With r2SCAN+rVV10, we obtain for TaCl₅ on θ = 0.25 ML O (fcc hollows, 2×2) on Ir(111) (non-dissociative adsorption, θ = 0.98 nm⁻²) (remark: at best metastable, as a reacted form is lower in r2SCAN+rVV10; a bond of the surface opens) a shortest bond length between an Cl atom of the adsorbate and an Ir atom of the surface of 2.38 Å, a shortest bond length between an Ta atom of the adsorbate and an O atom of the surface of 1.81 Å and a largest change in tantalum-chlorine bond length on adsorption of 0.390 Å.